When the reaction [C3H7O]* + Hf(NMe2)4 → NMe2* + [C3H7O]Hf(NMe2)3 (Hf(NMe2)4 = tetrakis(dimethylamido)hafnium) at a full inhibitor layer of isopropanol (bound by iPrOH + OH* → C3H7O* + H2O; 5.0 per nm²), less one molecule per cell, on amorphous HfO₂ with 6.7 OH/nm² (supercell area 1.19 nm², p_gas = 10 Pa) is calculated with transition-state theory on ωB97M-V//r2SCAN+rVV10 (remark: not checked against measurements; an unconfirmed saddle; one patch of a glass that a learned potential made; with estimated vibrations), the log10 of the rate constant of the reaction from the adsorbed state in s⁻¹ (250 °C) is -19.3.

When the reaction [C4H10O3P]* + Ru(tmm)(CO)3 → [C4H10O3P]Ru(tmm)(CO)2* + CO (Ru(tmm)(CO)3 = tricarbonyl(trimethylenemethane)ruthenium) at a full inhibitor layer of butylphosphonic acid (bound by BuPO3H2 → PC4H10O3* + ½ H2; 5.4 per nm²) on bare Cu(111) (1.48 nm² cell, gas at 10 Pa) is calculated with transition-state theory on rev-vdW-DF2//r2SCAN+rVV10 (remark: not checked against measurements; from a constrained structure, not a true saddle; with estimated vibrations), the log10 of the rate constant of the reaction from the adsorbed state in s⁻¹ (250 °C) is -41.8.

When the reaction Co(CO)2* + H2 → CoH(CO)2* + H* (with that H on an atom that held the fragment) on methylated amorphous SiO2 (a model of SiOCH), with 2.8 Si-CH3 and 1.4 OH per nm², carrying the product of O-H* + CoCp(CO)2 → O-Co(CO)2* + CpH (supercell area 1.45 nm², p_gas = 10 Pa) is calculated with transition-state theory on HSE06-D3(BJ)//r2SCAN+rVV10 (remark: not checked against measurements; one patch of a glass that a learned potential made; the slab may have a lower form; with estimated vibrations), the log10 of the rate constant of the reaction from the adsorbed state in s⁻¹ (250 °C) is 8.8.

We ran transition-state theory on rev-vdW-DF2//r2SCAN+rVV10 on the reaction HfCpCl3 → Hf(C5H5)Cl2* + Cl* (HfCpCl3 = trichloro(cyclopentadienyl)hafnium) at a full inhibitor layer of butanethiol (bound by BuSH → C4H9S* + ½ H2; 6.1 per nm²), less one molecule per cell, on bare W(110) surface (supercell area 1.48 nm², p_gas = 10 Pa) (remark: not checked against measurements; from a constrained structure, not a true saddle; the inhibitors move aside, over an unknown barrier; the reference layer relaxed to a lower form; the top may be a constrained point on the way into the layer; with estimated vibrations) and found that its log10 of the rate constant of the reaction from the adsorbed state in s⁻¹ (250 °C) is -7.4.

When the reaction [C3H5O]* + Ru(tmm)(CO)3 → [C3H5O]Ru(tmm)(CO)2* + CO (Ru(tmm)(CO)3 = tricarbonyl(trimethylenemethane)ruthenium) at a full inhibitor layer of acetone (bound by acetone → C3H5O* + ½ H2; 4.4 per nm²) on bare Ru(0001) surface (supercell area 1.57 nm², p_gas = 10 Pa) is calculated with transition-state theory on rev-vdW-DF2//r2SCAN+rVV10 (remark: not checked against measurements; from a constrained structure, not a true saddle; with estimated vibrations), the log10 of the rate constant of the reaction from the adsorbed state in s⁻¹ (250 °C) is -9.4.